| Crystal | Space group | System | Functional | Remark | Result |
|---|---|---|---|---|---|
| bixbyite In2O3 | Ia-3 | Au on In's site, charge +2, on the In site with 6 O at 2.18 Å, atom: Au with 6 O at 2.03 Å, part of the defect | DFT (r2SCAN) | - | QTAIM atomic charge of Au in the ground state 1.59 e |
| amorphous Ga-Zn oxide (Ga:Zn = 5:1) | - | O atom (bonded to 3 Ga at 1.85 to 1.88 Å), defect-free, quenched sample 2 | DFT (r2SCAN) | such values missed their lab check; a learned potential made the glass | ¹⁷O quadrupole coupling constant (C_Q) 5.94 MHz; quadrupole asymmetry parameter η 0.50 |
| 4H-SiC | P6_3mc | substitutional fluorine impurity at the carbon site, 4H polytype, charge +2, spin 1/2, on the quasi-cubic site of C, about Cs symmetry, nucleus: Si with 3 C at 1.82 to 1.85 Å and 1 F at 1.87 Å, 3.52 Å from the atom with the most spin | DD-PBE0 on HSE06 geometries | this charge is never the stable one | spin density integrated over the atom's Voronoi cell 0.038 electrons |
| isolated MgO(100) slab of 4 cation planes built from the B1 (Fm-3m) phase | - | unpassivated | LDA on r²SCAN+rVV10 geometries | not checked against measurements | surface energy per unit area (mean of both faces) 1.20 J/m2; energy relative to the bulk rock salt (Fm-3m) phase 327.2 meV per cation; size of the vacuum-level shift from one face to the other 0.00 eV |
| reaction AlH(iPr-amd)* → Al(iPr-amd)* + H* on Al-terminated θ-CuAl2(001) | - | iPr-amd: N,N'-diisopropylacetamidinate | harmonic transition-state theory on RPBE//rev-vdW-DF2 | - | base-10 logarithm of the forward reaction rate constant in s⁻¹ at 200 °C 9.8; base-10 logarithm of the forward reaction rate constant in s⁻¹ at 300 °C 10.5; base-10 logarithm of the forward reaction rate constant in s⁻¹ at 400 °C 11.0; common logarithm of the rate constant of the back reaction in s⁻¹ per site, at 300 °C and unit coverages 13.1 |
| low-density a-InGaZnO4 model with ρ = 5.24 g·cm⁻³ | - | Ga atom (with a share of the trapped electrons; neighbours O at 1.86, 1.89 and 1.91 Å; nearest metal Ga at 2.57 Å; 1.57 Å from the defect) at an O vacancy (charge 0; the missing O was bonded to 2 Ga and 1 Zn; nearest metals Ga at 1.4 Å, Ga at 1.6 Å, Zn at 2.2 Å, Ga at 3.3 Å and In at 3.3 Å) | DFT (r2SCAN) | not checked against measurements; a learned potential made the glass; with the core hole its sign may differ | initial-state gallium 1s core-electron binding energy minus its mean value in the film without defects 0.10 eV; Ga 1s binding energy shift without final-state effects, relative to the same atom in the absence of the defect 0.25 eV |
| amorphous SiO2 surface with an OH density of 4.1 nm⁻² | - | reaction O-H* + Ir(acac)3 → O-Ir(acac)2* + Hacac (Ir(acac)3 = tris(acetylacetonato)iridium) at a full inhibitor layer of (dimethylamino)trimethylsilane (bound by SiMe3(NMe2) + H* → SiC3H9* + C2H7N; 2.8 per nm²), less one molecule per cell,, 1.45 nm² surface unit cell, gas-phase pressure of 10 Pa | transition-state theory on HSE06-D3(BJ)//r²SCAN+rVV10 | not checked against measurements; from a constrained structure, not a true saddle; one patch of a glass that a learned potential made; the slab has a lower form; the top may be a constrained point on the way into the layer; with estimated vibrations | common logarithm of the net per-site reaction rate in s⁻¹ at 150 °C, competition from other reactions ignored -21.6; common logarithm of the net per-site reaction rate in s⁻¹ at 250 °C, competition from other reactions ignored -18.4; common logarithm of the net per-site reaction rate in s⁻¹ at 350 °C, competition from other reactions ignored -16.1 |
| amorphous In-Ga-Zn oxide (In:Ga:Zn = 1:2:1) | - | Ga atom (bonded to 5 O; 3.93 Å from the defect) at interstitial H (charge +1; as a hydroxyl; nearest metals In at 2.5 Å, Ga at 2.5 Å, In at 2.6 Å, Ga at 3.0 Å and Ga at 3.0 Å) | LAK on r²SCAN geometries | such values missed their lab check; a learned potential made the glass; includes a lasting rearrangement of the glass | ⁷¹Ga quadrupolar coupling constant C_Q 10.0 MHz |
| (110) surface of NiF2 | - | reaction Ni(acac)2* → Ni vacancy + Ni(acac)2(g) at a top Ni atom (originally bonded to 5 F), A = 1.20 nm² per surface cell | RPBE//r²SCAN+rVV10 | not checked against measurements; another spin state is close in energy; crowded by its periodic images | etch product desorption energy -0.90 eV |
| Σ3 (111)[1-10] symmetric tilt CSL boundary in CsCl-type RhAl with Al substituted by Ti | - | ground-state solute position, one solute per 0.61 nm² of boundary | DFT (r2SCAN) | - | d_min(Ti-Rh) at the Ti solute 2.55 Å; d_min(Ti-Al) at the Ti solute 2.87 Å; site volume of the Ti solute from Voronoi tessellation 13.5 Å3 |
| t-HfO2:Ba (P42/nmc) with 3.12% Ba on the cation sublattice and 1.56% charge-compensating V_O on the O sublattice | - | coherent with the (111) plane of the polar phase at +3% biaxial strain, in its own most stable orientation, one SQS supercell (Hf31BaO63) | DFT-PBEsol | the same calculation in r2SCAN+rVV10 missed its lab check; the tetragonal cell is distorted, and is tetragonal only on average | tr(ε^S)/3 (static, relative) 27.3; static permittivity normal to the film at fixed strain, with its fourfold axis at about 55° to the film's normal 24.5; lowest principal clamped static permittivity ε^S 20.2; ε2^S (static, ε1^S ≤ ε2^S ≤ ε3^S, principal values) 28.5; largest principal static dielectric constant at fixed strain 33.2 |
| NH2⁺ + In(NH2)2 + 2e⁻ fragmentation channel of gas-phase In(NH2)3 under electron impact | - | - | PBE0-D3(BJ)//ωB97X-D3(BJ) | not checked against measurements | thermodynamic threshold (T = 0 K) 13.99 eV |
| the gas-phase ion-pair formation e⁻ + MoBr2(CO) → MoBr(CO)⁺ + Br⁻ + e⁻ | - | - | B2GP-PLYP-D3(BJ)//ωB97X-D3(BJ) | not checked against measurements | thermodynamic threshold (T = 0 K) 7.70 eV |
| H absorbed interstitially just under the (110) surface of W | - | 1.8 H atoms/nm², lowest-energy site 2.15–4.3 Å below the surface | rev-vdW-DF2 | - | H height above the topmost atoms of the clean surface -3.82 Å; shortest d(H–W) 1.84 Å; net Bader charge of H -0.50 e |
| reaction CH3N* → CH2N* + H* on Si-terminated ZrSi2(021) (axes c < a < b) | - | - | harmonic transition-state theory on r²SCAN+rVV10//rev-vdW-DF2 | the same calculation in rev-vdW-DF2 missed its lab check on barriers | base-10 logarithm of the forward reaction rate constant in s⁻¹ at 200 °C 4.4; base-10 logarithm of the forward reaction rate constant in s⁻¹ at 300 °C 5.9; base-10 logarithm of the forward reaction rate constant in s⁻¹ at 400 °C 6.9; common logarithm of the rate constant of the back reaction in s⁻¹ per site, at 300 °C and unit coverages 6.9 |
| technetium–iridium neutral-atom pair in isolation | - | lowest-energy electronic solution found, vs. two non-interacting atoms | scalar-relativistic ωB97M-V | not checked against measurements | interatomic potential at 0.35 Å 10995.5 eV; interatomic potential at 0.4 Å 7540.5 eV; interatomic potential at 0.45 Å 5241.2 eV; interatomic potential at 0.5 Å 3708.5 eV; interatomic potential at 0.6 Å 2001.9 eV; interatomic potential at 0.7 Å 1151.4 eV |
| gaseous In(Me-amd) | - | name: (N,N'-dimethylacetamidinato)indium | ωB97X-D3(BJ) | - | stockholder (Hirshfeld) charge on In 0.26 e; Hirshfeld charge on the N,N'-dimethylacetamidinato ligand -0.26 e |
| theta-Al2O3 | C2/m | oxygen monovacancy, charge -1, spin 1/2, on the O site with 3 Al at a mean 1.79 Å, about Cs symmetry, nucleus: O with 3 Al at 1.81 to 1.86 Å, 4.18 Å from the atom with the most spin, mean of 2 alike | hybrid DFT (HSE06) | - | ¹⁷O A-tensor eigenvalue of smallest magnitude -32.3 MHz; intermediate-magnitude principal value of the ¹⁷O hyperfine tensor -32.7 MHz; principal component of A(¹⁷O) with the largest absolute value -43.0 MHz; core-polarization contribution to the ¹⁷O isotropic hyperfine coupling constant 1.91 MHz |
| reaction TiCl4* + AlH2* → AlH2Cl* + TiCl3* on the Al-terminated Al3Ti(110) surface | - | - | r²SCAN+rVV10//rev-vdW-DF2 | the same calculation in rev-vdW-DF2 missed its lab check; may include the slab's own magnetism | Ea relative to separately adsorbed reactants 0.30 eV |
| Si-Si scission by OH⁻(aq) (Si model cluster: SiH(OH)2-SiH3) | - | 3 extra explicit H2O, [etchant] = 1 M, associative pathway | PBE0-D3(BJ)/SMD//B3LYP-D4 | this method missed its lab check | Δ‡G at 25 °C (greatest increase from the reactants or any preceding local minimum) 46.0 kJ mol⁻¹; base-10 logarithm of the per-bond Eyring rate in s⁻¹ at 25 °C and an etchant concentration of 1 mol L⁻¹ 4.7 |
| TiN | Fm-3m | vacancy-mediated migration of cobalt, replacing titanium, with a titanium-site vacancy as its partner | RPBE on r²SCAN geometries | the same calculation in r2SCAN missed its lab check | diffusion activation energy at constant vacancy concentration 2.72 eV |
| the gas-phase dissociation HfF(NMe2)2⁺ → HfF(NMe2)⁺ + NMe2 | - | - | ωB97M-V//ωB97X-D3(BJ) | not checked against measurements | ΔE of dissociation at 0 K 4.36 eV |
| monoclinic HfO2 | P21/c | Si on Hf's site next to a vacancy of O, charge +2, at a 3-fold site of O and a 4-fold site of O, C1 symmetry | PBEsol at r²SCAN's lattice | - | mean separation of the defect's silicon atom from 4 neighbouring oxygen atoms 1.696 Å |
| clean (110)-oriented RuAl surface | - | surface Ru atom (bonded to 6 Al and 4 Ru, and to O and C of the adsorbate; 0.1 Å above the adsorbate-free surface's top heavy atom; one of 4 alike) beside intact adsorbed Cr(CO)6, adsorption density 1.00 nm⁻² | r²SCAN ΔSCF on r²SCAN+rVV10 geometries | its lab check passed, but had no case like this; its calibration, in a metal, may not carry over; at best metastable, as a reacted form is lower | Ru 3d5/2 core-level binding energy (CLBE, Fermi-level reference, aligned to one measured peak) 278.99 eV |